Simulation summary

1. Pt$_{2}$LaGeSi (space group P4/nmm), Ir dopant on a Pt site (4-fold site), 25% Ir: PBE electronic density of states near the Fermi level (within about 0.4 eV) 0.499 states/eV per atom
2. CrBr2 (space group C2/m), sheet, 1 layer: PBE+D3(BJ) (remark: not the ground state) magnetization M 1.33 μB/atom
3. Sc$_{2}$MgGeO$_{6}$ (space group P2$_{1}$/c), P dopant on an O site (site 1 of 3), 1 in 24: LDA calculated max. energy gap near E$_{F}$ 1.992 eV, calculated gap between the highest occupied and lowest unoccupied levels 0.494 eV
4. Ta$_{3}$Ge$_{2}$Si$_{4}$ (space group C222): PBE Voigt–Reuss–Hill shear modulus 128.0 GPa, VRH Young's modulus 308.1 GPa
5. ordered Cd$_{0.5}$Zn$_{0.5}$S (space group R3m), (11$\bar{2}$0) slab, 6.0 Å film: HSE06@PBE electron affinity (EA) 3.71 eV
6. Ti$_{3}$WO$_{8}$ (space group Cmmm), neutral vacant O site (site 2 of 3), 24-atom cell, from the pure elements: PBE formation enthalpy 5.51 eV
7. Ti$_{2}$HfN$_{3}$ (space group P$\bar{3}$m1), O dopant on a N site (site 1 of 4), 16.7% O: RPBE electronic density of states near the Fermi level (within about 0.4 eV) 0.424 states/eV per atom
8. GeP$_{3}$ (space group R$\bar{3}$m), neutral antisite Ge on the P sublattice, 32-atom cell: PBEsol electronic density of states near the Fermi level (within about 0.4 eV) 0.224 states/eV per atom
9. Fe$_{2}$Si (space group P$\bar{3}$m1), (10$\bar{1}$0) slab, 10.2 Å film: PBE electronic density of states near the Fermi level (within about 0.2 eV) 0.696 states/eV per atom, spin polarisation in the vicinity of the Fermi level -1.40 %, largest on-site spin moment 2.531 Bohr magnetons
10. GaTiCl$_{6}$ (space group R3): LDA magnetization M 0.12 μB/atom
11. TiCrSb2 (space group P-3m1), (11-20) surface, 8.1 Å film: PBE (remark: doubtful: it includes the strain energy of another functional's geometry) γ$_{surf}$ 1.14 J m⁻²
12. PtNiSi2 (space group Pmc21), (010) surface, 17.3 Å film: PBEsol electronic density of states near the Fermi level (within about 0.2 eV) 0.429 states/eV per atom
13. CuLiO$_{2}$ (space group C2/m), (1 0 0) slab, 5.0 Å film: PBEsol (remark: doubtful) calculated E$_{gap}$ 0.44 eV
14. ordered Sn$_{1.5}$Si$_{5.5}$C (space group Cm): PBEsol average Sn nearest-neighbor distance 2.431 angstrom
15. CsKSn4Cl10 (space group I422): PBE formation energy -1.32 eV per atom
16. VTi$_{3}$O$_{8}$ (space group Cmmm), neutral vacant O site (site 2 of 3), 24-atom cell: HSE06 net spin magnetization integrated over the cell 4 Bohr magnetons, largest on-site spin moment 1.390 Bohr magnetons